Simulation summary

formula	symmetry	system	functional	remark	result
a-In-Ga-Zn-O (In:Ga:Zn = 3:1:2) containing an O_i defect	-	at a site where it rests at charge 0 as a peroxide ion, with O bonded to Zn at 1.99 Å, In at 2.29 Å, In at 2.36 Å, and O bonded to In at 2.15 Å, In at 2.48 Å	HSE06 (relaxed in HSE06)	a learned potential made the glass; not checked against measurements, and a related check on crystals missed; the RPA puts such levels lower in energy; one site in one model	(0/2-) charge transition level below the CBM 0.90 eV
wurtzite BeO	P63mc, No. 186	substitutional tantalum impurity at the beryllium site	HSE06	spin-orbit coupling matters here, and is left out; less sure for a partly filled d or f shell; the host's gap may be too narrow	(3-/4-) charge transition level below the CBM 0.31 eV